Calculated properties

NiClI (R3m), two-dimensional structure, 2-layer; LDA (remark: doubtful); E_vac − EF: 4.82 eV
WNbCN (Pmm2), Bi substituting for W (Bi_W), doped with 25% bismuth; LDA; density of states within about 0.4 eV of the Fermi energy: 0.270 states/eV per atom